Fe5CoPd2N2 [I4/mmm, no. 139] / DFT (r2SCAN) / bulk modulus 203 GPa
Y2Co(SO4)2(TeO3)2 [P-1] / r²SCAN+U / bulk modulus 48 GPa
Sr2Al6O11 [Pnnm] / DFT (r2SCAN) / bulk modulus 123 GPa
CrMo4O15 [P1, no. 1] / r²SCAN+rVV10 / bulk modulus 43 GPa
Mn4Fe3Ga2 [P-1] / DFT (r2SCAN) / bulk modulus 104 GPa
TaMoMn4 [P6_3mc, no. 186] / DFT (r2SCAN) / bulk modulus 117 GPa
Zr2Ta2Mn3 [I4/mmm, no. 139] / DFT (r2SCAN) / bulk modulus 127 GPa
Fe3B [P4_2/n, no. 86] / DFT (r2SCAN) / bulk modulus 214 GPa